lutetium-doped R3m InGaZnO₄ with a dopant concentration of 1.4×10²¹ cm⁻³ (11.1% of the zinc sites) (Ga/Zn layer-ordered crystal, periodic neutral dopants, pristine r2SCAN cell, no SOC) was studied in TASK on r2SCAN geometries (remark: the same calculation in HSE06 missed its lab check), where its optical effective mass along c (undoped host with as many electrons in rigid bands) equals 0.557 m_e and its optical effective mass perpendicular to c (undoped host with as many electrons in rigid bands) equals 0.444 m_e.

an N vacancy near the interface of Si₃N₄ on the polar faces of Al₀.₂₅Ga₀.₇₅N (d = 1.4 Å from interface 1 on the Al₀.₂₅Ga₀.₇₅N side, metal-polar Al₀.₂₅Ga₀.₇₅N (0001) contacting Si₃N₄, 4×Ga coordination) was studied in DFT-HSE06 (remark: one site in one model; this method missed its lab check), where its vertical level above valence band of Al0.25Ga0.75N (charge +1 to 0) equals 3.89 eV, its relaxation energy after the vertical transition (charge +1 to 0) equals 0.63 eV, its vertical level above valence band of Al0.25Ga0.75N (charge 0 to +1) equals 2.52 eV, its relaxation energy after the vertical transition (charge 0 to +1) equals 0.74 eV and its mass-weighted displacement ΔQ between the charge states (+1/0) equals 2.6 amu^½ Å.

gaseous W(CO)5(PH3) (name: pentacarbonyl(phosphine)tungsten) was studied in G0W0@ωB97X-D3(BJ)//ωB97X-D3(BJ) (remark: not checked against measurements), where its binding energy of occupied level 13 (counted from the highest, with levels of like energy grouped) equals 21.9 eV and its binding energy of occupied level 14 (counted from the highest, with levels of like energy grouped) equals 34.3 eV.

Within B3LYP-D4/C-PCM, the second transition state in the aqueous cleavage of the Si-N bond of Si(CH2SiH3)(OH)2-NHSiH3 (a cluster model of SiCN) by two HF (3 further explicit waters, etchant at 1 mol/L, its parts already together, associative path; at this point: Si-N breaks) is found to have a Si-N distance (bond to the leaving group) of 2.465 Å and a magnitude of the imaginary frequency of 141 cm-1.

dicobalt hexacarbonyl tert-butylacetylene adsorbed on hydroxylated hexagonal La2O3(0001), with 10.0 OH per nm² (molecular adsorption, coverage 0.83 nm⁻²) was studied in r2SCAN+rVV10 (remark: one of several forms of this termination; the surface is metastable, as it has a lower form; a bond of the surface opens), where its net Bader charge on the adsorbate equals -0.37 e and its vacuum level shift on adsorption equals 1.82 eV.

Within DFT-r2SCAN, an extra Ti atom in hydrogenated amorphous silicon carbonitride (SiCN:H) with 21% H (charge +1, mean over cells' lowest sites) (remark: this method missed its lab check; the glass is a bond-switching model; the guest binds to a flaw of the glass in some cells) is found to have a distance from Ti to its nearest atom of 1.97 Å.

The reaction O-H* + Si2Cl6 → O-Si(SiCl3)Cl2* + HCl (first ligand exchange; SiCl3 = trichlorosilyl) on hydroxylated rutile SnO₂(110) with 4.7 terminal and 4.7 bridging OH groups per nm² (1.29 nm² supercell) was studied in transition-state theory on rev-vdW-DF2//r2SCAN+rVV10 (remark: r2SCAN+rVV10 missed its lab check on barriers; a barrierless path may exist; sensitive to the slab's thickness), where its log10 of the rate of crossing the barrier in s⁻¹ (from the gas at 1 Torr, per free site, 100 °C) equals -1.9, its log10 of the rate of crossing the barrier in s⁻¹ (from the gas at 1 Torr, per free site, 200 °C) equals -1.7, its log10 of the rate of crossing the barrier in s⁻¹ (from the gas at 1 Torr, per free site, 300 °C) equals -1.5, its log10 of the rate of crossing the barrier in s⁻¹ (from the gas at 1 Torr, per free site, 400 °C) equals -1.3, its log10 of the rate constant of crossing the barrier in s⁻¹ (from the adsorbed state, 100 °C) equals 5.9 and its log10 of the rate constant of crossing the barrier in s⁻¹ (from the adsorbed state, 200 °C) equals 7.2.

Vanadium-site iron (Fe_{V}) in VN (P-6m2, no. 187) (rich limits from the elemental reference phases or the onset of spontaneous vacancy formation, neglecting secondary compound phases) was studied in optB86b-vdW on r2SCAN geometries (remark: not checked against measurements), where its solution energy (V-rich, Fe from bulk Fe) equals 2.79 eV and its solution energy (N-rich, Fe from bulk Fe) equals 0.05 eV.

Within DD-PBE0 on HSE06 geometries, aluminum-site tin (Sn_{Al}) in AlN (charge 0, spin 1/2, about Cs symmetry, nucleus: Al with 4 N at 1.88 to 1.91 Å, 3.0 Å from the atom with the most spin, mean of 2 alike) (remark: this charge is never the stable one) is found to have a quadrupole coupling eQVzz/h of ²⁷Al of -2.24 MHz and a net spin on the atom (in its Voronoi cell) of 0.026 electrons.

Within HSE06 on r2SCAN geometries, an In atom (neighbours O at 2.09, 2.17, 2.19 and 2.22 Å; H at 1.74 Å; nearest metal In at 3.27 Å; 1.74 Å from the defect) at interstitial H (charge -1; as H on metal; nearest metals In at 1.7 Å, In at 2.0 Å, In at 3.1 Å, In at 3.5 Å and Ga at 3.7 Å) in amorphous mixed oxide of indium, gallium and zinc in the atomic proportions 10:1:1 (remark: such values missed their lab check, which had only other elements; a learned potential made the glass; usually not the lowest form at this charge) is found to have a quadrupole coupling C_Q of ¹¹⁵In of -292 MHz and a field-gradient asymmetry η of 0.23.

Within DFT (LDA), a bilayer of boron phosphide on MoSSe (Se-Mo-S from the bottom) in AbA Bc stacking (site order bottom to top, uppercase = anion, coherently strained layers) (remark: not checked against measurements) is found to have a valence band maximum relative to the vacuum above of -5.347 eV and a conduction band minimum relative to the vacuum above of -4.654 eV.

An O atom (bonded to 3 In and 1 Zn; 2.93 Å from the defect) at an O vacancy (charge 0; the missing O was bonded to 1 In and 2 Ga; nearest metals In at 1.3 Å, Ga at 1.8 Å, Ga at 2.4 Å, In at 3.3 Å and Zn at 3.5 Å) in amorphous In-Ga-Zn oxide (In:Ga:Zn = 2:3:1) was studied in DFT-r2SCAN (remark: not checked against measurements; a learned potential made the glass; with the core hole its sign may differ), where its initial-state O 1s binding-energy shift (relative to its element's mean in the defect-free film) equals -0.26 eV and its initial-state O 1s binding-energy shift (relative to the same atom without the defect) equals -0.09 eV.

A surface Ti atom (bonded to 5 N, and to N of the adsorbate; 0.2 Å above the adsorbate-free surface's top heavy atom) beside the adsorbed product of the step NH3 → NH2* + H* (NH3 dissociates at a bond to H) on clean TiN(100) (areal coverage of 0.86 per square nanometer) was studied in PBEsol ΔSCF on r2SCAN+rVV10 geometries (remark: its lab check passed, but had no case like this; the program warned about the relaxation's electronic state; the product may have lower forms), where its core-level Ti 2p3/2 binding-energy shift (relative to the substrate's own line) equals 0.54 eV.

Within rev-vdW-DF2, SiI₂N(C(CH₃)(NCH(CH₃)₂))(CH(CH₃)₂)* → iPr-amd* + SiI₂* on the Co/Si-terminated CoSi₂(110) surface (iPr-amd: N,N'-diisopropylacetamidinate) (remark: not checked against measurements; an adsorbate has partly split) is found to have a reaction energy (each species adsorbed separately) of -0.41 eV.

Within HSE06//r2SCAN+rVV10, partially Cl-substituted Ge(110):H (one H per top Ge atom, 8.8 H nm⁻² exchanged for Cl) (1.36 nm² supercell) (remark: r2SCAN+rVV10 missed its lab check on level shifts) is found to have a shift of the vacuum level from the unmodified surface (against the potential deep in the slab) of 1.93 eV.

Within DFT-r2SCAN, an In atom (bonded to 6 O; 3.88 Å from the defect) at an O vacancy holding two H (charge +2; as one H on metal and a hydroxyl; the missing O was bonded to 2 In and 2 Zn; nearest metals In at 2.1 Å, In at 2.2 Å, Zn at 2.6 Å, Zn at 3.1 Å and Zn at 3.2 Å) in amorphous In-Ga-Zn oxide (In:Ga:Zn = 2:1:3) (remark: such values missed their lab check, which had only other elements; a learned potential made the glass) is found to have a quadrupole coupling C_Q of ¹¹⁵In of 168 MHz and a field-gradient asymmetry η of 0.57.